Calculations on a Nb4 Rh1 Ta3(110) slab in P4/mmm, no. 123 (11.5 Å thin film) with r2SCAN+SOC (remark: doubtful: it includes the strain energy of another functional's geometry) yield a surface formation energy of 2.44 J/m^2.

With GGA-PBEsol, we obtain for an Ir2 Mn1 Ni6(001) slab in P-1, no. 2 (16.2 Å thin film) (remark: not the ground state) a surface formation energy of 2.77 J/m^2.

With PET-MAD-S 1.6 (machine-learned potential), we obtain for an Ag2 Ge1 K2 S4(001) slab in Fddd, no. 70 (5.2 Å thin film) a surface formation energy of 0.24 J/m^2.

Calculations on a Ga2 Pd1 Ru1(110) slab in P4/mmm, no. 123 (10.8 Å thin film) with r2SCAN+SOC yield a surface formation energy of 1.42 J/m^2.